Calculated properties

formula & space group & case & theory & remark & result \\
\hline
SnGeSi$_{2}$O$_{8}$ & Cmm2, #35 & - & PET-OMAD-S (machine-learned potential) & - & shear modulus (VRH average) 142.7 GPa; Young's modulus (Voigt–Reuss–Hill average) 357.3 GPa; Voigt-Reuss-Hill Poisson ratio ν$_{VRH}$ 0.252; longitudinal sound velocity v$_{l}$ (polycrystalline) 8.757 km s⁻¹; aggregate shear-wave velocity V$_{S}$ 5.042 km s⁻¹; Debye temperature from elastic wave velocities 793.8 K \\
titanium(IV) selenide (TiSe$_{2}$) & P6$_{3}$mc, #186 & -0.8% isotropic strain within the (0001) plane & HSE06+D3(BJ) & - & DOS within ~0.2 eV of E$_{F}$ 0.210 states/eV per atom; E(ε) − E(0) 1.152 meV/atom; average in-plane stress (σ$_{xx}$ + σ$_{yy}$)/2 (tensile > 0) -1.228 GPa \\
Ru2ZnAl3 & Cmmm & on the lattice of Ru2AuAl3 & LAK & - & DOS within ~0.2 eV of E$_{F}$ 0.339 states/eV per atom \\
Nb$_{3}$HfTiTaSi$_{4}$ & Pm, #6 & - & r2SCAN & - & calculated density 8.304 g/cc; mean NN distance 2.530 angstrom; lattice constant a 6.717 angstrom; b 3.536 angstrom; unit-cell parameter c 6.722 angstrom; conventional unit cell angle β 90.36 ° \\
GaAgSrGe$_{2}$ & I-4m2, #119 & - & PBEsol & - & calculated density 6.457 g/cc; mean NN distance 2.727 angstrom; lattice constant a 4.471 angstrom; unit-cell parameter c 10.56 angstrom; mean bond length between the Ag site and its 8 nearest neighbours 2.899 angstrom \\
B$_{3}$As$_{2}$Sb & Imm2, #44 & +1.2% isotropic strain within the (010) plane & PBEsol & without LO-TO splitting & maximum zone-center phonon frequency (no LO-TO splitting) 671 1/cm \\
Zr$_{4}$CN$_{3}$ & Amm2, #38 & - & vdW-DF3-opt1 & - & V/N 12.5 Å^3/atom \\
AlScCs$_{2}$Te$_{4}$ & C2, #5 & - & r²SCAN+D3(BJ) & doubtful & electron effective mass 1.17 m_0 \\
GaIn$_{3}$Y$_{4}$Se$_{2}$ & Pm, #6 & - & PBEsol & - & DOS within ~0.2 eV of E$_{F}$ 0.232 states/eV per atom \\
InCuNi$_{2}$ & Fm-3m, #225 & - & LDA & - & V/N 12.4 Å^3/atom \\
AgCo$_{7}$ & Fm-3m, #225 & - & PBEsol & - & magnetization M 1.42 μB/atom \\
ZnYSr & P4/nmm, #129 & - & HISS+SOC & - & computed band gap 0.00 eV \\